Simulation summary

Calculations on PbSn4Te5 (C2/m) with GAM (remark: doubtful: the gap is so narrow that the bands may be inverted) yield a harmonic average of the effective mass of holes over crystal directions of 0.047 mₑ. Calculations on lutetium pyrosilicate (Lu2Si2O7) (C2/m) with DFT-PBEsol yield a harmonic average of the effective mass of holes over crystal directions of 2.731 mₑ.